Calculated properties

ωB97M-V without VV10//ωB97X-D3(BJ) gives gaseous OsMe2 (name: dimethylosmium) (remark: not checked against measurements) a mean static electronic polarizability ⟨α⟩ of 11.5 Å³.

rev-vdW-DF2 gives the (211) Ir surface [Fm-3m] (remark: not checked against measurements) a workfunction of 5.51 eV. In experiments on Ir (phase not stated), the work function is 5.4 eV (Richardson work function, thermionic emission).

HSE06 hybrid DFT gives fluorite-type PtGa2 [Fm-3m] (r2SCAN-relaxed structure) a ρλ at constant λ of 8.09 ×10⁻¹⁶ Ω m².

GGA-PBEsol predicts that monoclinic HfO2 (P21/c) (lattice-matched to the polar phase's (111) plane under +2% biaxial strain, in its own preferred orientation by energy) (remark: not checked against measurements) has a pseudocubic short-axis length of 4.926 Å, a middle pseudocubic lattice parameter of 5.092 Å and a longest edge of the pseudocubic cell of 5.303 Å.